1. Al₄CO₄ (Cmc2₁, orthorhombic), holes: PBEsol on HSE06 bands (remark: At their thermal speed the carriers would travel less than 0.5 nm between collisions, so transport in bands, which the calculation assumes, doesn't hold) energy of the highest-frequency phonon mode 119 meV
2. BaPt₃Cu₂ (P6/mmm, hexagonal): PBEsol with spin–orbit coupling energy of the highest-frequency phonon mode 32 meV
3. HoAu₂ (I4/mmm, tetragonal): r²SCAN energy of the highest-frequency phonon mode 18 meV
4. Sr₂NiCuSb₂ (P6̄m2, hexagonal): PBEsol with spin–orbit coupling energy of the highest-frequency phonon mode 27 meV
5. Cu₃Ag (Pmma, orthorhombic): r²SCAN energy of the highest-frequency phonon mode 30 meV
6. LaPtAuGa₂ (P4/nmm, tetragonal): PBEsol with spin–orbit coupling energy of the highest-frequency phonon mode 28 meV
7. 2H delafossite CuAlO₂, electrons: PBEsol on HSE06 bands energy of the highest-frequency phonon mode 105 meV
8. rock-salt HfC (Fm-3m): PBEsol with spin–orbit coupling energy of the highest-frequency phonon mode 86 meV
9. Ag₅Al₃ (C2/m, monoclinic): r²SCAN energy of the highest-frequency phonon mode 36 meV
10. HfTi2O (Cmmm): r²SCAN energy of the highest-frequency phonon mode 69 meV
11. MgPt₃ (Pm3̄m, cubic): PBEsol with spin–orbit coupling energy of the highest-frequency phonon mode 36 meV
12. SmNi₄Si (Cmmm, orthorhombic): r²SCAN energy of the highest-frequency phonon mode 48 meV
13. Ti₂GeSi (Amm2, orthorhombic): r²SCAN energy of the highest-frequency phonon mode 51 meV
14. D022 TiAl3 (I4/mmm): r²SCAN energy of the highest-frequency phonon mode 48 meV
15. Sr₃Ir₄Sn₄ (I4̄3m, cubic): PBEsol with spin–orbit coupling energy of the highest-frequency phonon mode 30 meV
16. A15 V₃Sb: r²SCAN energy of the highest-frequency phonon mode 36 meV
17. beta-MoGe₂ (I4/mmm, tetragonal): r²SCAN energy of the highest-frequency phonon mode 36 meV
18. Mg₂Rh₄GaSn (P4/mmm, tetragonal): r²SCAN energy of the highest-frequency phonon mode 42 meV
19. YAuAl₃ (I4mm, tetragonal): r²SCAN energy of the highest-frequency phonon mode 48 meV
20. Ba₂Ni₅Ge₄ (C2/m, monoclinic): r²SCAN energy of the highest-frequency phonon mode 39 meV
21. Heusler Ni₂ZrSn: PBEsol with spin–orbit coupling energy of the highest-frequency phonon mode 27 meV
22. CaAg₂Ge₂ (I4/mmm, tetragonal): r²SCAN energy of the highest-frequency phonon mode 33 meV
23. MoPt2 (Immm): PBEsol with spin–orbit coupling energy of the highest-frequency phonon mode 29 meV
24. Sc₄Ni₃Rh (Pmmm, orthorhombic): r²SCAN energy of the highest-frequency phonon mode 39 meV
25. YNiC₂ (Amm2, orthorhombic): r²SCAN energy of the highest-frequency phonon mode 170 meV
26. FeAl₃Si₂ (Pbcn, orthorhombic): r²SCAN energy of the highest-frequency phonon mode 61 meV
27. D022 HfGa3 (I4/mmm): PBEsol with spin–orbit coupling energy of the highest-frequency phonon mode 29 meV
28. Sc₃CuO (Cmcm, orthorhombic): r²SCAN energy of the highest-frequency phonon mode 48 meV
29. Nb₃S₄ (P6₃/m, hexagonal): r²SCAN energy of the highest-frequency phonon mode 50 meV
30. Cu₃Si (Pmmn, orthorhombic): r²SCAN energy of the highest-frequency phonon mode 40 meV
31. Sc4RuZnGa2 (R-3m): r²SCAN energy of the highest-frequency phonon mode 36 meV
32. La₃As₂Te (P3̄m1, trigonal): PBEsol with spin–orbit coupling energy of the highest-frequency phonon mode 22 meV